compound & space group & case & theory & result \\
\hline
OsTh$_{4}$CSb$_{2}$ & P$\bar{3}$m1 & (10$\bar{1}$1) slab & r2SCAN & surface energy γ 0.89 J/m2 \\
Cu$_{2}$Ba$_{2}$O$_{5}$ & Pna2$_{1}$ & - & phonons at Γ and the response to a field (r²SCAN+U) & DC dielectric constant specified in the AMSET settings 11.4; ħω_po 31 meV \\
Sb$_{3}$AsS$_{6}$ & Pmc2$_{1}$ & - & r²SCAN+rVV10 & K$_{0}$ 28 GPa \\
RhSm$_{2}$Ca$_{5}$ & P2$_{1}$/m & (10$\bar{2}$) slab & PBEsol & E$_{vac}$ − E$_{F}$ 2.65 eV \\
SnCuSc & F$\bar{4}$3m & - & HSE06 & ΔH$_{f}$ -0.60 eV/atom \\
V$_{2}$Hg$_{3}$O$_{6}$ & P$\bar{1}$ & - & r2SCAN & shear modulus 16 GPa; E 42 GPa \\
CdGa$_4$ON$_4$ & Cmc2$_1$ & - & DD-r²SCANH with spin-orbit coupling & calculated electronic band gap 2.62 eV \\
Al$_{2}$MgS$_{4}$ & Cmcm & - & r2SCAN & shear modulus 15 GPa; E 39 GPa \\